DyCr6Ge6 [Amm2] by r2SCAN meta-GGA (remark: metallic, and in good metals electrons carry most of the heat) -> bulk over shear modulus 1.04, longitudinal sound speed 5.08 km/s, transverse sound speed 3.30 km/s, mean sound speed 3.62 km/s, Debye temperature 429 K, minimum lattice thermal conductivity 1.0 W/(m K)
ThCaP2 [No. 166] by r2SCAN+rVV10 shifted to the HSE06 gap -> computed onset above band gap 0.46 eV, onset of direct absorption at 10 per μm 1.47 eV, direct absorption at 589 nm 24 per μm, efficiency of an ideal solar cell 0.5 μm thick by direct absorption 17.8 %
calcium ferrite-type Ti2NaO4 by r2SCAN+U -> energy of formation -3.02 eV/atom
AlMg3Ca4 [No. 123] by r2SCAN meta-GGA -> unscreened plasma energy of free electrons 4.92 eV, least unscreened plasma energy over polarisations 4.49 eV, lowest plasmon 10.38 eV, plasmonic quality −ε1/ε2 at 633 nm 0.63, sunlight absorbed by an opaque piece 32 %, daylight through a 10 nm film 38 %